First-principles data

compound; case; method; Ta-O Wiberg bond order (bond to the leaving group); IAO partial charge of the central Ta [e]; IAO atomic charge on the departing O atom [e]; WBI of the forming Ta–O bond
second TS in the aqueous Ta-O bond-breaking reaction between H3PO4 and the TaO(OH)2-OTaO(OH)2 cluster model of Ta2O5; "1 further explicit water, etchant at 1 mol/L, a path on which the metal first binds the new group; at this point: Ta-O forms and H transfer"; ωB97M-V/SMD//B3LYP-D4; 0.82; 1.91; -0.79; 0.16